First-principles data

With PET-OMat-S (machine-learned potential), we obtain for Pd3Fe2Mn (P4/mmm) (+1.5% shear strain between [001] and [100]) an energy relative to the unstrained cell of 0.881 meV/atom and a shear stress of 1.317 GPa.

Calculations on Al2WMo (C2/m) (+2% biaxial strain in the (001) plane, other dimensions held) with PET-MAD-S 1.6 (machine-learned potential) yield an energy relative to the unstrained cell of 16.87 meV/atom and a mean in-plane stress, positive in tension of 8.506 GPa.